{"compound": "hydroxyl-covered monoclinic HfO₂(-111) with OH densities of 2.3 nm⁻² (terminal) and 2.3 nm⁻² (bridging)", "system": "surface Hf atom (bonded to 6 O, and to O of the adsorbate; 1.9 Å below the adsorbate-free surface's top heavy atom) beside the adsorbed product of the step O-Hf(C5H5)(NMe2)2* + O3 → O-Hf(C5H5)(NMe2)(NMeCH2-OOOH)* (earlier: HfCp(NMe2)3 binds at O-H and loses NMe2 as HNMe2), adsorption density 0.76 nm⁻²", "method": "r2SCAN ΔSCF on r2SCAN+rVV10 geometries", "remark": "its lab check passed, but had no case like this; its calibration, in a metal, may not carry over; the product may have lower forms; less sure for a transition metal in a compound", "Hf 4f7/2 BE (vs. E_vac of the adsorbate-free surface, one-point calibration to experiment) [eV]": 21.41}
{"compound": "amorphous SiO₂ bearing 4.1 OH groups per square nanometer", "system": "Hf atom (in C3H9HfNO; bonded to O and N, and to 2 O of the surface) of the adsorbed product of the step (O)2Hf(NEtMe)2* + H2O → (O)2Hf(NEtMe)(OH)* + HNEtMe (earlier: Hf(NEtMe)4 binds at O-H and loses NEtMe as HNEtMe, then the grafted group loses NEtMe as HNEtMe to another O-H), adsorption density 0.69 nm⁻²", "method": "PBEsol ΔSCF on r2SCAN+rVV10 geometries", "remark": "its lab check passed, but had no case like this; one small patch, and a learned potential made the glass; the surface is metastable, as it has a lower form; its calibration, in a metal, may not carry over; the product may have lower forms; less sure for a transition metal in a compound", "Hf 4f7/2 BE (vs. E_vac of the adsorbate-free surface, one-point calibration to experiment) [eV]": 21.77}